First-principles data

formula  system  theory  remark  result
oxygen vacancy near the a-HfO₂/a-SiO₂ interface  2.7 Å into the amorphous HfO2 from interface 1, total charge 0, reaction: the O vacancy + H2 → 2 H on its cations  RPBE  one path at one site in one model; not checked against measurements  initial-state energy, EIS, with the lone neutral site and H₂ in the gas phase as the energy zero 1.55 eV; energy of the transition state with respect to the neutral site plus free H₂ 1.74 eV; final-state energy relative to the isolated neutral site and gas-phase H₂ -0.69 eV
a regular Hf-O bond near the interface of amorphous HfO2 on amorphous InGaZn4O7  0.9 Å into the amorphous HfO2 from interface 1, total charge 0, reaction: Hf-O + H2 → Hf-H + H-O  r²SCAN  one path at one site in one model; the reactants have a lower arrangement; not checked against measurements  initial-state energy, EIS, with the lone neutral site and H₂ in the gas phase as the energy zero 1.05 eV
oxygen vacancy near the a-HfO₂/a-InGa₃Zn₂O₈ interface  2.5 Å into the amorphous InGa3Zn2O8 from interface 1, total charge 0, reaction: the O vacancy + H2 → 2 H on its cations  HISS  one path at one site in one model; not checked against measurements  initial-state energy, EIS, with the lone neutral site and H₂ in the gas phase as the energy zero 0.40 eV; energy of the transition state with respect to the neutral site plus free H₂ 1.80 eV; final-state energy relative to the isolated neutral site and gas-phase H₂ 0.26 eV
oxygen vacancy near the a-SiO₂/a-InGaZnO₄ interface  2.2 Å into the amorphous InGaZnO4 from interface 2, total charge 0, reaction: the O vacancy + H2 → 2 H on its cations  HSE06  one path at one site in one model; not checked against measurements  initial-state energy, EIS, with the lone neutral site and H₂ in the gas phase as the energy zero 0.70 eV; energy of the transition state with respect to the neutral site plus free H₂ 1.60 eV
an O vacancy near the interface of amorphous HfO2 on amorphous Al2O3  1.9 Å into the amorphous Al2O3 from interface 1, total charge 0, reaction: the O vacancy + H2 → 2 H on its cations  HISS  one path at one site in one model; not checked against measurements  initial-state energy, EIS, with the lone neutral site and H₂ in the gas phase as the energy zero -0.14 eV; energy of the transition state with respect to the neutral site plus free H₂ 0.87 eV; final-state energy relative to the isolated neutral site and gas-phase H₂ -1.39 eV
oxygen vacancy near the a-Al₂O₃/a-InGa₃Zn₂O₈ interface  6.7 Å into the amorphous InGa3Zn2O8 from interface 2, total charge 0, reaction: the O vacancy + H2 → 2 H on its cations  HISS  one path at one site in one model; not checked against measurements  initial-state energy, EIS, with the lone neutral site and H₂ in the gas phase as the energy zero 0.58 eV; energy of the transition state with respect to the neutral site plus free H₂ 1.88 eV; final-state energy relative to the isolated neutral site and gas-phase H₂ 0.93 eV
non-defect Al-O bond near the interface of a-InGaZnO₄ covered by a-Al₂O₃  0.3 Å into the amorphous InGaZnO4 from interface 1, total charge 0, reaction: among the atoms of Al-O + H2, a step that breaks In-O, Zn-O, Zn-O and H-H and forms Zn-O, Zn-H, Zn-O and O-H  r²SCAN  one path at one site in one model; not checked against measurements  initial-state energy, EIS, with the lone neutral site and H₂ in the gas phase as the energy zero 0.35 eV; final-state energy relative to the isolated neutral site and gas-phase H₂ 1.23 eV
a regular Ge-Ge bond near the interface of GeO2 on Ge(001)  1.1 Å into the Ge from interface 1, total charge 0, reaction: Ge-Ge + H2 → Ge-H + H-Ge  RPBE  one path at one site in one model; the reactants have a lower arrangement; not checked against measurements  initial-state energy, EIS, with the lone neutral site and H₂ in the gas phase as the energy zero 1.05 eV
a regular Ga-O bond near the interface of amorphous Al2O3 on amorphous In3GaZn2O8  0.4 Å into the amorphous Al2O3 from interface 1, total charge 0, reaction: Ga-O + H2 → Ga-H + H-O  HSE06  one path at one site in one model; not checked against measurements  initial-state energy, EIS, with the lone neutral site and H₂ in the gas phase as the energy zero 0.39 eV; energy of the transition state with respect to the neutral site plus free H₂ 1.78 eV; final-state energy relative to the isolated neutral site and gas-phase H₂ 1.53 eV
regular Si-O bond near the interface of nitrided SiO2 on Si(001)  0.9 Å into the amorphous SiO2 from interface 1, total charge 0, reaction: among the atoms of Si-O + H2, a step that breaks H-H and forms Si-H and O-H  r2SCAN+rVV10  one path at one site in one model; not checked against measurements  initial-state energy, EIS, with the lone neutral site and H₂ in the gas phase as the energy zero -0.10 eV; final-state energy relative to the isolated neutral site and gas-phase H₂ 2.22 eV